DFT results

Na₂KAsO₄ (No. 31) was studied in r²SCAN, where its mean electron effective mass equals 0.48 electron masses.
strontium yttrium uranium sulfide (Sr₂YUS₆) (No. 14) was studied in r2SCAN+rVV10, where its mean electron effective mass equals 4.20 electron masses.
gadolinium bismuth oxide (GdBiO₃) (No. 148) was studied in r²SCAN, where its mean electron effective mass equals 0.75 electron masses.
CsCaSmCl6 (P-31c) was studied in r2SCAN+rVV10, where its mean electron effective mass equals 9.40 electron masses.